{"compound": "rhombohedral Li2 Nb1 O6 Os1", "space_group": "R3", "system": "-0.8% biaxial strain in the (0001) plane", "method": "SevenNet-0 (machine-learned potential)", "volume [Å³ per atom]": 10.6}
{"compound": "orthorhombic Hf1 Mg1 Sc2", "space_group": "Pmm2", "system": "at 8 GPa", "method": "PBEsol", "volume [Å³ per atom]": 20.1}